First-principles data

We ran RPBE//rev-vdW-DF2 on the reaction Co(iPr-dad)2* → Co(CH3CH(CH3)NCHCNCH(CH3)CH3)(iPr-dad)* + H* on Co/Si-terminated CoSi(100) precovered with 10.2 H per nm² (1.56 nm² cell, iPr-dad: 1,4-diisopropyl-1,4-diazabutadiene) (remark: the reactant is unbound in this method, so this means little) and found that its activation energy (E_a) relative to the adsorbed reactant state is 2.31 eV.

We ran optB88-vdW//rev-vdW-DF2 on Al–amidinate cleavage on Al/Ru-terminated RuAl(110) (Al(N(CH3)2)2(Me-amd)* → Al(N(CH3)2)2* + Me-amd*) (Me-amd: N,N'-dimethylacetamidinate) (remark: the same calculation in rev-vdW-DF2 missed its lab check) and found that its activation energy (E_a) relative to the adsorbed reactant state is 0.29 eV and its apparent activation energy relative to the gas-phase reactant is -2.36 eV.

When interstitial B (B_i) in cubic Al8SbAs7 [F-43m] (alloy with ordered site occupancies) is calculated with DD-RSH-CAM (remark: a lower state may be missing; this method missed its lab check), the ε(1+/1-) − E_v is 1.36 eV and the E_c − ε(1+/1-) is 0.42 eV.

When the NbOI2-type TiOCl2 monolayer (PE phase, fixed FE cell) is calculated with HSE06 on r2SCAN+rVV10 geometries (remark: not checked against measurements), the energy difference ΔE (this structure minus the polar one) is 348.91 meV per 8-atom cell.

We ran DFT-HSE06 on a zirconium–oxygen divacancy (V_Zr–V_O) in HfZrO4 [Pc] (on the O sublattice with 1 Hf and 2 Zr neighbours, average bond length 2.11 Å, total magnetization 1 μB for q = +1 and 0 μB for q = 0, in a metastable structure at q = +1) (remark: such values missed their lab check) and found that its lattice relaxation energy in charge state +1, starting from the relaxed structure of charge state 0 is 1.11 eV, its Huang–Rhys factor for lattice relaxation after the charge-state change 0 → +1, evaluated in charge state +1 is 33, its energy of the effective phonon mode at charge +1, 1D configuration coordinate for the +1/0 transition is 28 meV, its lattice relaxation energy in charge state 0, starting from the relaxed structure of charge state +1 is 1.43 eV, its Huang–Rhys factor for lattice relaxation after the charge-state change +1 → 0, evaluated in charge state 0 is 39 and its energy of the effective phonon mode at charge 0, 1D configuration coordinate for the +1/0 transition is 32 meV.

We ran PBE0-D3(BJ)/SMD//B3LYP-D4 on the aqueous cleavage of the Si-Si bond of SiH3-SiH3 (a cluster model of silicon) by water (in neat water with 4 additional explicit waters, associative route) (remark: this method missed its lab check) and found that its Gibbs free energy of association of the separated reactants into the reactant complex at 25 °C is 22.8 kJ/mol, its relative Gibbs energy of intermediate 1 (adduct, 25 °C, separated reactants = 0) is 110.6 kJ/mol, its Gibbs free energy of TS2 (Si–Si bond cleavage) relative to the separated reactants at 25 °C is 123.1 kJ/mol, its ΔG(IM2) relative to isolated reactants (bond cleaved, new group on central atom, T = 25 °C) is 106.6 kJ/mol, its relative free energy of TS3 (2 H transfers, 25 °C, isolated reactants = 0) is 106.9 kJ/mol and its Gibbs free energy change from the separated reactants to the product complex at 25 °C is -34.9 kJ/mol.

We ran DD-PBE0 on HSE06 geometries on Zn on Al's site next to Zn on Al's site in wurtzite AlN [P63mc] (charge +1, spin 3/2, about Cs symmetry, nucleus: N with 3 Al at 1.89 to 1.91 Å and 1 Zn at 2.17 Å, with the most spin, mean of 2 alike) and found that its ¹⁴N Fermi contact hyperfine constant is 5.02 MHz, its dipolar hyperfine coupling T of ¹⁴N (A∥ = A_iso + 2T) is 9.32 MHz, its quadrupolar coupling constant C_Q for nitrogen-14 is 5.20 MHz and its ∫(ρ↑ − ρ↓) dV over the atom's Voronoi cell is 0.583 electrons.

We ran DFT-PBEsol on the band of the Hf-O stretch of O bonded to Hf and Si (mixed with the skeletal bend at Si bonded to two C, N and O; one mode per cell) at the reacting site after the step O-H* + SiMe2(NMe2)2 → O-SiMe2(NMe2)* + HNMe2 on hydroxylated monoclinic HfO2(-111), with 2.3 terminal OH and 2.3 bridging OH per nm² (1.3 nm² cell) (remark: not checked against measurements; the product may have lower forms; less sure, as it couples to atoms that were held) and found that its IR intensity per cell with the field normal to the surface is 26 km/mol.

We ran HSE06//r2SCAN+rVV10 on the removal of one surface atom as GeCl(g) on Ge(100)-(2×1), with one H on each dimer atom, after replacing 4.7 H per nm² by Cl (1.28 nm² cell) (remark: not checked against measurements; an upper bound) and found that its ΔE_removal at the most favorable site found, with any ligands drawn from the surface is 4.55 eV.

When the gas-phase ligand-exchange reaction Si(CH3)2(OCH3)2 + Al(CH3)3 → Si(CH3)3(OCH3) + Al(CH3O)(CH3)2 is calculated with ωB97M-V//ωB97X-D3(BJ) (remark: not checked against measurements), the enthalpy of the singlet transition state relative to the separated reactants at 298 K is 35.0 kJ/mol.

When an O atom (bonded to 3 In and 1 Zn; 3.34 Å from the defect) at interstitial H (charge -1; as a hydroxyl; nearest metals Zn at 2.5 Å, In at 2.6 Å, In at 2.6 Å, In at 2.7 Å and In at 3.1 Å) in a-InZnO (In:Zn = 5:1) is calculated with LAK on r2SCAN geometries (remark: such values missed their lab check; a learned potential made the glass; it may ionize in a larger cell; metals trap two of the electrons, and in HSE06 such forms are almost never as stable as charge +1; includes a lasting rearrangement of the glass), the ¹⁷O quadrupole coupling C_Q (eQV_zz/h) is -1.96 MHz.

When an O atom (bonded to 2 In, 1 Ga and 1 Zn; 3.28 Å from the defect) at an O vacancy holding two H (charge +2; as one H on metal and a hydroxyl; the missing O was bonded to 1 In, 2 Ga and 1 Zn; nearest metals Ga at 1.8 Å, Ga at 2.3 Å, In at 2.4 Å, Zn at 2.8 Å and Ga at 3.4 Å) in amorphous In-Ga-Zn oxide (In:Ga:Zn = 2:3:1) is calculated with DFT-r2SCAN (remark: such values missed their lab check; a learned potential made the glass), the ¹⁷O quadrupole coupling C_Q (eQV_zz/h) is 2.92 MHz and the quadrupole asymmetry parameter η is 0.32.